First-principles data

Calculations on CaAg2TeSe4 (space group #74) with PBEsol yield a bulk elastic modulus of 66 GPa.
With PBEsol, we obtain for Na2LaYTeS3 (space group #6) a bulk elastic modulus of 39 GPa.
With PBEsol+D3, we obtain for As3Se2SCl3 (space group R3) a bulk elastic modulus of 40 GPa.
Calculations on Nb2CoPtGe2 (space group Pmc21) with SevenNet-l3i5 (machine-learned potential) yield a bulk elastic modulus of 193 GPa.
Calculations on Sc3Ru2Pt intermetallic (space group #123) with MACE-MPA-0 (machine-learned potential) yield a bulk elastic modulus of 148 GPa.
Calculations on ordered In0.25Al0.75P0.5As0.5 (space group #8) with PET-MAD-S 1.6 (machine-learned potential) yield a bulk elastic modulus of 69 GPa.
Calculations on Al2InB3P3Sb3 (space group #157) with PBEsol yield a bulk elastic modulus of 86 GPa.
With PBEsol, we obtain for PtPd3Bi8 intermetallic (space group #148) a bulk elastic modulus of 87 GPa.
Calculations on V4CoOs3 intermetallic (space group #229) with r2SCAN (remark: doubtful) yield a bulk elastic modulus of 275 GPa.
With PBEsol, we obtain for Pt6Cu5Al intermetallic (space group #65) a bulk elastic modulus of 224 GPa.
With PET-OMat-S (machine-learned potential), we obtain for Co2Pd5AuNi6 intermetallic (space group #5) a bulk elastic modulus of 173 GPa.
Calculations on ordered ZnS0.4Se0.2Te0.4 (space group #119) with PBEsol yield a bulk elastic modulus of 63 GPa.
Calculations on GaAl4P2Sb3 (space group Cm) with SevenNet-l3i5 (machine-learned potential) yield a bulk elastic modulus of 57 GPa.
Calculations on Sc3PdGa2 intermetallic (space group #123) with r2SCAN yield a bulk elastic modulus of 95 GPa.
With MEAM (force field), we obtain for V4Co5 (space group I4/mmm) a bulk elastic modulus of 175 GPa.
With MACE-MPA-0 (machine-learned potential), we obtain for ZrPd2Cu intermetallic (space group #59) a bulk elastic modulus of 153 GPa.
Calculations on HfTaNb2C4 (space group R3m) with PBEsol yield a bulk elastic modulus of 308 GPa.
With PET-OMat-S (machine-learned potential), we obtain for Ti5In2Bi intermetallic (space group #139) a bulk elastic modulus of 99 GPa.
With MACE-MPA-0 (machine-learned potential), we obtain for FeIr5In4 intermetallic (space group #123) a bulk elastic modulus of 183 GPa.
With PBEsol, we obtain for the lutetium scandium aluminum nitride Lu2Sc4Al2N (space group #139) a bulk elastic modulus of 80 GPa.
Calculations on the scandium platinum aluminum silicide Sc2Pt4AlSi (space group #38) with PBEsol yield a bulk elastic modulus of 179 GPa.
Calculations on MgZr2Pt intermetallic (space group #99) with EAM (force field) yield a bulk elastic modulus of 109 GPa.
With EAM (force field), we obtain for CoPd3Ni4 intermetallic (space group #139) a bulk elastic modulus of 154 GPa.
With PBEsol, we obtain for C16N8H48BrCl3 (space group #1) (remark: doubtful: the cell isn't fully relaxed) a bulk elastic modulus of 10 GPa.